{"formula": "vanadium aluminum carbide (0001) (P6₃/mmc) on HoTl(111) (Pm-3m)", "xc": "r2SCAN+rVV10", "ideal work of separation [J/m²]": 2.80, "minimum interfacial distance [Å]": 2.72, "Φ(V₂AlC) − Φ(HoTl) [eV]": 0.66}